When tetragonal SrCdSi3 in I4mm, no. 107 is calculated with PET-MAD-S 1.6 (machine-learned potential), the ΔEf is -0.06 eV/atom.

We ran r²SCAN on orthorhombic TiSiO4 in Cmmm, no. 65 (remark: doubtful: it includes the strain energy of another functional's geometry) and found that its ΔEf is -2.98 eV/atom.